First-principles data

adatom of boron on the (111)-oriented copper surface, B at its most stable site, 2.0 atoms/nm² by rev-vdW-DF2 -> largest displacement of a host atom 0.08 Å, strain energy of the host lattice 0.07 eV
amorphous In-Ga-Zn-O (In:Ga:Zn = 10:1:1), In atom (bonded to 5 O; 2.72 Å from the defect) at interstitial H (charge -1; as a hydroxyl; nearest metals In at 2.6 Å, Ga at 2.7 Å, In at 2.7 Å, In at 2.7 Å and In at 2.8 Å) by DFT-r2SCAN (remark: not checked against measurements; a learned potential made the glass; it may ionize in a larger cell; metals trap two of the electrons, and in HSE06 such forms are almost never as stable as charge +1; without the cell's charged background, about 0.2 eV higher per unit of positive charge; with the core hole its sign may differ) -> initial-state In 1s binding-energy shift (relative to its element's mean in the defect-free film) -0.10 eV, initial-state In 1s binding-energy shift (relative to the same atom without the defect) 0.08 eV
Ge(110) surface with H termination, reaction SiH4(g) + H* → SiH3* + H2(g) (exchange with a surface group; the molecule's Si atom gives one of its own H atoms to the leaving group, and takes the surface's) at a surface Ge atom, surface cell area 1.36 nm² by transition-state theory on rev-vdW-DF2//r²SCAN+rVV10 (remark: not checked against measurements; a lower path may exist) -> log10 of the rate of crossing the barrier in s⁻¹ (from the gas at 1 Torr, per free site, 300 °C) -12.7, log10 of the rate of crossing the barrier in s⁻¹ (from the gas at 1 Torr, per free site, 400 °C) -9.9, log10 of the rate of crossing the barrier in s⁻¹ (from the gas at 1 Torr, per free site, 500 °C) -7.8
GaN in the wurtzite structure, (0001) thin film under -2% biaxial strain by r²SCAN+rVV10 (remark: not checked against measurements) -> electromechanical coupling kt² 0.8 %